Cd17Ge2Te17 [Pmm2], gap: HSE06, wavelength: 589, thickness: 500 by r²SCAN with spin-orbit coupling, by independent particles and with the shift to HSE06's gap, at long wavelengths => independent-particle refractive index with SOC in the long-wavelength limit 2.87, long-wavelength birefringence in the independent-particle approximation with spin-orbit coupling 0.063
RbCu3Se2 [C2/m] by HSE06 hybrid DFT => theoretical bandgap energy 1.1 eV
Hg3O [P3121] by r²SCAN+D4 => heat of formation -0.2 eV atom⁻¹
GaWN3 [Cc] by r²SCANh => total (electronic + ionic) dielectric constant 9
Ta3C2 [R3m] by a learned potential, on a structure that the potential relaxed and DFT didn't => MLIP-relaxed volume (no DFT relaxation) 12.68 Å3/atom, ΔEf with both energy and relaxation from an ML potential instead of DFT -0.638 eV atom⁻¹, MLIP energy above competing phases (MLIP-relaxed structure, no DFT relaxation) 101 meV per atom
Pb3SeS2 [I4/mmm] by HSE06 hybrid DFT => theoretical bandgap energy 0.8 eV
Cd3InAsS3 [P3m1] by r²SCAN+rVV10 => theoretical bandgap energy 0.7 eV
SrLa2Se2S2 [I212121] by HSE06 hybrid DFT => atomic volume 26 Å3/atom
Si3B4O12 [Fdd2] by r²SCAN+rVV10 => magnetic moment per atom 0.0 Bohr magnetons per atom
PtGeTe [P213], carriers: holes by a model fitted to full electron-phonon transport (PBEsol, on bands fitted to HSE06's, with spin-orbit coupling) (remark: not converged) => optimised power factor S²σ for hole doping (directional mean, model calibrated on full matrix elements) 87 μW/(cm K²)
La2NiMnO6 [P21/c] by r²SCAN+U => theoretical Eg (direct) 2.36 eV
CaMg5Ta2O2N6 [Pc] by GGA-PBEsol => shear modulus 83 GPa, modulus of elasticity 209 GPa
BPH2 [P3m1] by r²SCAN+rVV10 => atomic volume 11 Å3/atom
ErCoGa [Pnma] by r2SCAN meta-GGA (remark: 4f levels left out) => theoretical bandgap energy 0.0 eV
LaScGaN3 [Cc] by r2SCAN meta-GGA => mass density 5.37 g/cm3, ΔE vs. competing phases 158 meV per atom, cohesive energy (E_coh) 5.50 eV atom⁻¹
Ca2N [Pbcn] by r²SCAN+rVV10 (remark: the magnetic order is undecided) => magnetic moment per atom 0.3 Bohr magnetons per atom
Mg2ScS3 [P63/mmc] by r²SCAN+rVV10, for the best-conducting or the mean polarisation (remark: above a zero of ε1 at 0.36 eV that is too damped to count) => lowest plasmon energy (best-conducting or mean polarization) 1.52 eV
Sn2O3 [R-3] by HSEsol => heat of formation -1.5 eV atom⁻¹
CaLaNb2O3N3 [Pm], (100) slab by r2SCAN meta-GGA => γ_surf 1.5 J m-2
Cd2ZnBe7Te10 [P-4m2] by r²SCAN+rVV10 => mass density 5.38 g/cm3, ΔE vs. competing phases 37 meV per atom, cohesive energy (E_coh) 3.27 eV atom⁻¹
MgFe2PdO6 [R3] by r²SCAN+U => mass density 5.43 g/cm3, ΔE vs. competing phases 16 meV per atom
ReTcB4 [Pmmn], (100) slab by r2SCAN meta-GGA => WF 4.7 eV
Y2AgGe3 [P-6m2] by r2SCAN meta-GGA => bulk modulus B 80 GPa
BaCaSn6 [P4/mmm] by r2SCAN meta-GGA => heat of formation -0.3 eV atom⁻¹
ZnHf4Se8 [P3m1] by r²SCAN+rVV10 => atomic volume 24 Å3/atom
Mg3InB4 [P-6m2], spin-orbit: if heavy by r2SCAN meta-GGA => Allen-Dynes logarithmic average frequency ωln (r2SCAN, any SOC correction included) 24.5 meV, London magnetic penetration depth of the defect-free crystal (r2SCAN plus any SOC correction) 41 nm, clean-limit coherence length (r2SCAN, with any SOC correction) 3000 nm, relative spread of the superconducting gap over the Fermi surface (r2SCAN, with any SOC correction) 521 %, product λ⟨ω²⟩ of EPC constant and mean square phonon frequency in r2SCAN, with any SOC correction 1001 meV²
Lu7SbSe7 [F-43m] by r2SCAN meta-GGA => bulk modulus B 74 GPa
ReB3 [P-3m1] by r2SCAN meta-GGA => heat of formation -0.3 eV atom⁻¹
Sc2C3 [I-43d] by r2SCAN meta-GGA => spectral width of the hyperbolic region 0.00 eV, chroma C* 10, L* value 78, a* 2, b* (yellowness/blueness) 10, lowest principal plasma energy 1.50 eV
ScHf3N4 [Pm-3m] by r2SCAN meta-GGA => atomic volume 11 Å3/atom
CdZnAs4 [F222], temperature: 300 by r²SCAN+rVV10 => κL along c at room temperature (r2SCAN-BTE) 4.79 W/m·K
GaAlN2 [Pmn21], wavelength: 248, thickness: 2000, diameter: 50, bias: 3, gap: HSE06, bands: semilocal, shift: 0.74 by HSE06, with r²SCAN's spin-orbit correction and a shift set by hand (remark: with an input set by hand) => theoretical photodiode band gap 4.80 eV